Simulation summary

formula; symmetry; system; theory; remark; result
monoclinic HfO2; -; nearest-neighbor Sc_Hf–W_Hf pair, in its lowest form at each charge; hybrid DFT (HSE06); "the supercell may bias an open shell's anisotropy; not checked against measurements"; "minimum principal component of the elastic dipole tensor for q = 0 (positive = expansive) -8.5 eV; intermediate eigenvalue of the elastic dipole tensor in charge state 0 (positive for lattice expansion) -6.2 eV; P1 in the 0 charge state (elastic dipole principal values ordered P1 ≥ P2 ≥ P3, positive for dilatation of the crystal) -4.9 eV"
Cu2O; Pn-3m; Na on Cu's site next to interstitial H, in its lowest form at each charge; DD-r²SCAN; "the supercell may bias an open shell's anisotropy; not checked against measurements"; "minimum principal component of the elastic dipole tensor for q = 0 (positive = expansive) 5.6 eV; intermediate eigenvalue of the elastic dipole tensor in charge state 0 (positive for lattice expansion) 7.1 eV; P1 in the 0 charge state (elastic dipole principal values ordered P1 ≥ P2 ≥ P3, positive for dilatation of the crystal) 8.7 eV"
4H-SiC; -; nearest-neighbor S_C–N_i pair, in its lowest form at each charge; DFT (r2SCAN); not checked against measurements; "lowest principal value of the elastic dipole tensor for q = -1, EF = E_VBM (positive = expansive) 25.6 eV; intermediate principal component of the defect elastic dipole in charge state -1, Fermi energy at the valence-band maximum, positive for a defect that expands the host 27.6 eV; largest principal elastic dipole component, q = -1, Fermi level referenced to and set at the VBM (positive sign for lattice dilation) 36.6 eV"
calcium fluoride CaF2; Fm-3m; nearest-neighbor O_F–Vac_F pair, in its lowest form at each charge; DFT (r2SCAN); "the supercell may bias an open shell's anisotropy; not checked against measurements"; "lowest principal value of the elastic dipole tensor for q = +1, EF = E_VBM (positive = expansive) 0.9 eV; intermediate principal component of the defect elastic dipole in charge state +1, Fermi energy at the valence-band maximum, positive for a defect that expands the host 1.9 eV; largest principal elastic dipole component, q = +1, Fermi level referenced to and set at the VBM (positive sign for lattice dilation) 1.9 eV"
alpha-quartz SiO2; P3221; nearest-neighbor S_O–S_O pair, in its lowest form at each charge; hybrid DFT (HSE06); not checked against measurements; "minimum principal component of the elastic dipole tensor for q = 0 (positive = expansive) 4.2 eV; intermediate eigenvalue of the elastic dipole tensor in charge state 0 (positive for lattice expansion) 6.7 eV; P1 in the 0 charge state (elastic dipole principal values ordered P1 ≥ P2 ≥ P3, positive for dilatation of the crystal) 12.3 eV"
zinc-blende GaP; F-43m; Cd on Ga's site next to Cd on Ga's site, in its lowest form at each charge; DFT (r2SCAN); not checked against measurements; "lowest principal value of the elastic dipole tensor for q = -1, EF = E_VBM (positive = expansive) 4.2 eV; intermediate principal component of the defect elastic dipole in charge state -1, Fermi energy at the valence-band maximum, positive for a defect that expands the host 12.0 eV; largest principal elastic dipole component, q = -1, Fermi level referenced to and set at the VBM (positive sign for lattice dilation) 12.6 eV"
diamond cubic Si; Fd-3m; nearest-neighbor Se_Si–Te_Si pair, in its lowest form at each charge; DFT (r2SCAN); -; "lowest principal value of the elastic dipole tensor for q = +2, EF = E_VBM (positive = expansive) 7.9 eV; intermediate principal component of the defect elastic dipole in charge state +2, Fermi energy at the valence-band maximum, positive for a defect that expands the host 7.9 eV; largest principal elastic dipole component, q = +2, Fermi level referenced to and set at the VBM (positive sign for lattice dilation) 18.7 eV"
bromellite (BeO); -; S_i defect, in the lowest form on its migration path; DFT (r2SCAN); not checked against measurements; "lowest principal value of the elastic dipole tensor for q = -2, EF = E_VBM (positive = expansive) 41.4 eV; intermediate principal component of the defect elastic dipole in charge state -2, Fermi energy at the valence-band maximum, positive for a defect that expands the host 42.4 eV; largest principal elastic dipole component, q = -2, Fermi level referenced to and set at the VBM (positive sign for lattice dilation) 49.8 eV"
theta-Al2O3; -; nearest-neighbor Hf_Al–Mg_Al pair, in its lowest form at each charge; hybrid DFT (HSE06); "the supercell may bias an open shell's anisotropy; not checked against measurements"; "lowest principal value of the elastic dipole tensor for q = -1, EF = E_VBM (positive = expansive) 16.0 eV; intermediate principal component of the defect elastic dipole in charge state -1, Fermi energy at the valence-band maximum, positive for a defect that expands the host 21.3 eV; largest principal elastic dipole component, q = -1, Fermi level referenced to and set at the VBM (positive sign for lattice dilation) 27.4 eV"
wurtzite GaN; -; nearest-neighbor As_N–Ga_i pair, in its lowest form at each charge; DFT (r2SCAN); not checked against measurements; "lowest principal value of the elastic dipole tensor for q = +1, EF = E_VBM (positive = expansive) 39.3 eV; intermediate principal component of the defect elastic dipole in charge state +1, Fermi energy at the valence-band maximum, positive for a defect that expands the host 42.2 eV; largest principal elastic dipole component, q = +1, Fermi level referenced to and set at the VBM (positive sign for lattice dilation) 58.4 eV"
rock-salt MgO; -; nearest-neighbor Li_Mg–Na_Mg pair, in its lowest form at each charge; DD-r²SCAN; "the supercell may bias an open shell's anisotropy; not checked against measurements"; "minimum principal component of the elastic dipole tensor for q = 0 (positive = expansive) 4.4 eV; intermediate eigenvalue of the elastic dipole tensor in charge state 0 (positive for lattice expansion) 6.5 eV; P1 in the 0 charge state (elastic dipole principal values ordered P1 ≥ P2 ≥ P3, positive for dilatation of the crystal) 11.0 eV"
zinc-blende GaAs; -; nearest-neighbor Si_Ga–Vac_Ga pair, in its lowest form at each charge; hybrid DFT (HSE06); the spin is unsure; "minimum principal component of the elastic dipole tensor for q = 0 (positive = expansive) -9.5 eV; intermediate eigenvalue of the elastic dipole tensor in charge state 0 (positive for lattice expansion) -9.2 eV; P1 in the 0 charge state (elastic dipole principal values ordered P1 ≥ P2 ≥ P3, positive for dilatation of the crystal) -3.1 eV"